Computed values

Within LAK + Boltzmann transport with a constant mean free path, Ni2TaGa (Fm-3m) (r2SCAN structure) (remark: the same calculation in r2SCAN missed its lab check; the lattice has imaginary phonons at 295 K in one or more functionals) is found to have a 295 K Hall concentration (unsigned, from the mean Hall coefficient) of 2.11 ×10²² cm⁻³ and a 295 K Hall mobility per nm of MFP of 2.37 cm²/Vs. CuHf$_{2}$Ge$_{4}$ (Cmcm, no. 63) (r2SCAN structure, axes c < a < b) was studied in r2SCAN + Boltzmann transport with a constant mean free path (remark: this method missed its lab check; so anisotropic that a polycrystal's value can lie far from the mean), where its 295 K Hall concentration (unsigned, from the mean Hall coefficient) equals 0.718 ×10²² cm⁻³ and its 295 K Hall mobility per nm of MFP equals 3.88 cm²/Vs. Within r2SCAN with spin–orbit coupling + Boltzmann transport with a constant mean free path, luberoite (Pt$_{5}$Se$_{4}$) (r2SCAN structure, axes b < a < c) (remark: the same calculation in r2SCAN missed its lab check) is found to have a 295 K Hall concentration (unsigned, from the mean Hall coefficient) of 6.38 ×10²² cm⁻³ and a 295 K Hall mobility per nm of MFP of 0.333 cm²/Vs. D019 Ir$_{3}$Mo (r2SCAN structure) was studied in PBEsol + Boltzmann transport with a constant mean free path (remark: the same calculation in r2SCAN missed its lab check), where its 295 K Hall concentration (unsigned, from the mean Hall coefficient) equals 13.5 ×10²² cm⁻³ and its 295 K Hall mobility per nm of MFP equals 0.506 cm²/Vs. Within PBEsol + Boltzmann transport with a constant mean free path, orthorhombic Ni$_{3}$Sb (r2SCAN structure, axes a < c < b) (remark: the same calculation in r2SCAN missed its lab check) is found to have a 295 K Hall concentration (unsigned, from the mean Hall coefficient) of 58.9 ×10²² cm⁻³ and a 295 K Hall mobility per nm of MFP of 0.122 cm²/Vs. Within PBEsol + Boltzmann transport with a constant mean free path, Ni$_{6}$Lu$_{3}$Si$_{2}$ (Im$\bar{3}$m, no. 229) (r2SCAN structure) (remark: the same calculation in r2SCAN missed its lab check) is found to have a 295 K Hall concentration (unsigned, from the mean Hall coefficient) of 0.896 ×10²² cm⁻³ and a 295 K Hall mobility per nm of MFP of 1.67 cm²/Vs. Within LAK + Boltzmann transport with a constant mean free path, Heusler SnNbNi$_{2}$ (r2SCAN structure) (remark: the same calculation in r2SCAN missed its lab check; the lattice has imaginary phonons at 295 K in one or more functionals) is found to have a 295 K Hall concentration (unsigned, from the mean Hall coefficient) of 2.20 ×10²² cm⁻³ and a 295 K Hall mobility per nm of MFP of 2.32 cm²/Vs. Within LAK + Boltzmann transport with a constant mean free path, HfTe$_{3}$ (P2$_{1}$/m, no. 11) (r2SCAN structure, axes b < a < c) (remark: the same calculation in r2SCAN missed its lab check; without dispersion, so weakly bound layers or chains may lie too far apart; so anisotropic that a polycrystal's value can lie far from the mean; numerically unsure, as it hardly conducts in one direction) is found to have a 295 K Hall concentration (unsigned, from the mean Hall coefficient) of 0.341 ×10²² cm⁻³. Pt5P2 (C2/c) (r2SCAN structure, axes b < c < a) was studied in r2SCAN with spin–orbit coupling + Boltzmann transport with a constant mean free path (remark: the same calculation in r2SCAN missed its lab check), where its 295 K Hall concentration (unsigned, from the mean Hall coefficient) equals 5.09 ×10²² cm⁻³ and its 295 K Hall mobility per nm of MFP equals 0.554 cm²/Vs. Within LAK + Boltzmann transport with a constant mean free path, BiBa$_{2}$Sb$_{2}$ (Immm, no. 71) (r2SCAN structure, axes a < b < c) (remark: the same calculation in r2SCAN missed its lab check; without dispersion, so weakly bound layers or chains may lie too far apart; so anisotropic that a polycrystal's value can lie far from the mean) is found to have a 295 K Hall concentration (unsigned, from the mean Hall coefficient) of 0.499 ×10²² cm⁻³ and a 295 K Hall mobility per nm of MFP of 4.57 cm²/Vs. Within HSE06 + Boltzmann transport with a constant mean free path, Re$_{3}$As$_{7}$ (Im$\bar{3}$m, no. 229) (r2SCAN structure) (remark: the same calculation in r2SCAN missed its lab check; the mean Hall coefficient's sign depends on the scattering that is assumed) is found to have a 295 K Hall concentration (unsigned, from the mean Hall coefficient) of 0.0918 ×10²² cm⁻³ and a 295 K Hall mobility per nm of MFP of 5.93 cm²/Vs. Within LAK + Boltzmann transport with a constant mean free path, Zr2NiP2 (P63/mmc) (r2SCAN structure) (remark: the same calculation in r2SCAN missed its lab check) is found to have a 295 K Hall concentration (unsigned, from the mean Hall coefficient) of 0.439 ×10²² cm⁻³ and a 295 K Hall mobility per nm of MFP of 3.19 cm²/Vs. Sn$_{6}$Au$_{4}$K (Fddd, no. 70) (r2SCAN structure, axes a < b < c) was studied in PBEsol + Boltzmann transport with a constant mean free path (remark: the same calculation in r2SCAN missed its lab check; so anisotropic that a polycrystal's value can lie far from the mean), where its 295 K Hall concentration (unsigned, from the mean Hall coefficient) equals 1.13 ×10²² cm⁻³ and its 295 K Hall mobility per nm of MFP equals 2.10 cm²/Vs. B19 RhMo (r2SCAN structure, axes b < a < c) was studied in r2SCAN with spin–orbit coupling + Boltzmann transport with a constant mean free path (remark: the same calculation in r2SCAN missed its lab check; the lattice has imaginary phonons at 295 K in one or more functionals), where its 295 K Hall concentration (unsigned, from the mean Hall coefficient) equals 4.28 ×10²² cm⁻³ and its 295 K Hall mobility per nm of MFP equals 2.25 cm²/Vs. Within r2SCAN + Boltzmann transport with a constant mean free path, Sn$_{13}$Ni$_{4}$Ca$_{7}$ (P4/m, no. 83) (r2SCAN structure) (remark: this method missed its lab check; so anisotropic that a polycrystal's value can lie far from the mean) is found to have a 295 K Hall concentration (unsigned, from the mean Hall coefficient) of 0.507 ×10²² cm⁻³ and a 295 K Hall mobility per nm of MFP of 4.31 cm²/Vs. Sm-type Li (r2SCAN structure) was studied in PBEsol + Boltzmann transport with a constant mean free path (remark: the same calculation in r2SCAN missed its lab check), where its 295 K Hall concentration (unsigned, from the mean Hall coefficient) equals 6.11 ×10²² cm⁻³ and its 295 K Hall mobility per nm of MFP equals 1.04 cm²/Vs. Mg$_{2}$Sr Laves phase (r2SCAN structure) was studied in r2SCAN with spin–orbit coupling + Boltzmann transport with a constant mean free path (remark: the same calculation in r2SCAN missed its lab check), where its 295 K Hall concentration (unsigned, from the mean Hall coefficient) equals 0.806 ×10²² cm⁻³ and its 295 K Hall mobility per nm of MFP equals 3.80 cm²/Vs. Within r2SCAN + Boltzmann transport with a constant mean free path, L21 AlScCu$_{2}$ (r2SCAN structure) (remark: this method missed its lab check) is found to have a 295 K Hall concentration (unsigned, from the mean Hall coefficient) of 2.30 ×10²² cm⁻³ and a 295 K Hall mobility per nm of MFP of 2.19 cm²/Vs. Within PBEsol + Boltzmann transport with a constant mean free path, Cu$_{2}$LaGe$_{2}$ (I4/mmm, no. 139) (r2SCAN structure) (remark: the same calculation in r2SCAN missed its lab check) is found to have a 295 K Hall concentration (unsigned, from the mean Hall coefficient) of 1.82 ×10²² cm⁻³ and a 295 K Hall mobility per nm of MFP of 2.24 cm²/Vs. Within LAK + Boltzmann transport with a constant mean free path, Lu3Os (Pnma) (r2SCAN structure, axes c < a < b) (remark: the same calculation in r2SCAN missed its lab check) is found to have a 295 K Hall concentration (unsigned, from the mean Hall coefficient) of 0.772 ×10²² cm⁻³ and a 295 K Hall mobility per nm of MFP of 2.35 cm²/Vs. Within LAK + Boltzmann transport with a constant mean free path, Na2PdH2 (I4/mmm) (r2SCAN structure) (remark: the same calculation in r2SCAN missed its lab check; so anisotropic that a polycrystal's value can lie far from the mean) is found to have a 295 K Hall concentration (unsigned, from the mean Hall coefficient) of 0.0368 ×10²² cm⁻³ and a 295 K Hall mobility per nm of MFP of 13.8 cm²/Vs. Within LAK + Boltzmann transport with a constant mean free path, Chevrel-type Mo$_{6}$CdSe$_{8}$ (r2SCAN structure) (remark: the same calculation in r2SCAN missed its lab check) is found to have a 295 K Hall concentration (unsigned, from the mean Hall coefficient) of 0.849 ×10²² cm⁻³ and a 295 K Hall mobility per nm of MFP of 1.54 cm²/Vs. Ta4N5 (I4/m) (r2SCAN structure) was studied in HSE06 + Boltzmann transport with a constant mean free path (remark: the same calculation in r2SCAN missed its lab check; so anisotropic that a polycrystal's value can lie far from the mean), where its 295 K Hall concentration (unsigned, from the mean Hall coefficient) equals 0.851 ×10²² cm⁻³. Within LAK + Boltzmann transport with a constant mean free path, CsCl-type OsHf (r2SCAN structure) (remark: the same calculation in r2SCAN missed its lab check) is found to have a 295 K Hall concentration (unsigned, from the mean Hall coefficient) of 0.763 ×10²² cm⁻³ and a 295 K Hall mobility per nm of MFP of 2.27 cm²/Vs.